First-principles data

Calculations on gaseous Rh(SiH3)(CO)4 (name: tetracarbonyl(silyl)rhodium) with ωB97X-D3(BJ) yield a widest angle at rhodium between Rh–C and Rh–Si bonds of 180 deg.
With ωB97X-D3(BJ), we obtain for gaseous Rh(SiH3)(CO)3⁺ (doublet, cation of: tricarbonyl(silyl)rhodium) a widest angle at rhodium between Rh–C and Rh–Si bonds of 97 deg.